DFT results

crystal & space group & case & functional & result \\
\hline
FeTeCl$_{7}$ & P1, #1 & external pressure of 4 GPa & r2SCAN & magnetic moment 0.56 μ_B/atom \\
PdPt$_{3}$Si$_{4}$ & P-1, #2 & - & PET-OMat-S (machine-learned potential) & incompressibility 168 GPa \\